At the r2SCAN with HSE06 band edges level, the hydrogen interstitial (H_i) in stannite CuZn2GaSe4 (in the growth that favours it most) shows a formation energy with Fermi level in mid gap of 1.85 eV.
According to HSE, chlorine replacing oxygen (Cl_O) in yttrium scandate (space group Ibca, no. 73) (site 16f at 0.12 0.11 0.16) has an emission width at 300 K (hole capture at charge 0) of 0.66 eV.
At the r2SCAN+rVV10 level, a random alloy of GaxAu1−xSb (x = 0.733) (space group F-43m, no. 216) (remark: Its Au was calculated without spin, though such an ion may have a moment. In our three tests the state with spin was the lower, so these values may be a wrong state's) shows a volume of 28.4 Å³/atom.
According to r2SCAN+rVV10 with HSE06 band edges, carbon replacing arsenic (C_As) in Ga4SbAs3 (space group P-43m, no. 215) (in the growth that favours it most) has a formation energy with Fermi level in mid gap of 1.67 eV.
At the HSE level, KTcH2F8 (space group P-1, no. 2) shows a computed layer band gap of 2.36 eV.
At the r2SCAN+rVV10 with HSE06 band edges level, hafnium replacing niobium (Hf_Nb) in Au3NbTe4 (space group P-43m, no. 215) (in the growth that favours it most) shows a formation energy with Fermi level at valence band top (charge 0) of 0.65 eV and a formation energy with Fermi level at valence band top (charge -1) of 0.70 eV.
According to r²SCAN, Ag2Al2Se3S (space group C2) has a formation energy of -0.78 eV/atom.
According to r²SCAN, the (100) surface of Cr3RhN (space group Pm-3m) (ending in CrRh over Cr2N and, on the other side, ending in Cr2N over CrRh) has a mean surface energy of 1.86 J/m² and a mean tensile surface stress averaged over directions of 1.7 N/m.
According to r²SCAN, a (101)-oriented surface of Nb9Ni4Ge (space group I4/mcm, no. 140) (top layer half a plane of Nb, then 2 Ni, 2 Nb, Ni, Nb, Nb, NbGe, Nb, Nb, Ni, 2 Nb, 2 Ni, 2 Nb and Ni) has a work function of 4.13 eV.
According to r²SCAN, a (001)-oriented surface of TbFe2Si2 (space group I4/mmm, no. 139) (top layer Si, then 2 Fe and, on the other side, top layer Tb, then Si) has a mean surface energy of 2.00 J/m² and a mean tensile surface stress averaged over directions of 0.6 N/m.
At the HSE level, a missing oxygen atom (v_O) in alpha-gallium orthoarsenate (site 6c at 0.1 0.7 0.79) (remark: further charges may be stable) shows a transition level above valence band (+2/0) of 2.62 eV and a transition level below conduction band (+2/0) of 2.79 eV.
According to r2SCAN with HSE06 band edges, Li on Zn's site in cubic ZnIn2S4 (space group Fd-3m) (in the growth that favours it most) has a formation energy with Fermi level in mid gap of 0.34 eV.